## TiO2 (010) [#62], t_film = 7.5 Å
GGA-PBE results
surface energy: 0.35 J/m²
experiment: TiO2 (rutile, P42/mnm): mean surface energy 2.2 J/m² (anhydrous surface)

## AlB2-type TiB2 [P6/mmm], (11-20) surface, 9.1 Å film
SevenNet-0 (machine-learned potential) results
surface energy: 3.33 J/m²

## K2ClBr (10-10) [#166], t_film = 3.8 Å
LDA results
surface energy: 0.34 J/m²

## W2GeSi3 (010) [#38], t_film = 9.2 Å
GGA-PBEsol results
remark: doubtful: it includes the strain energy of another functional's geometry
surface energy: 2.34 J/m²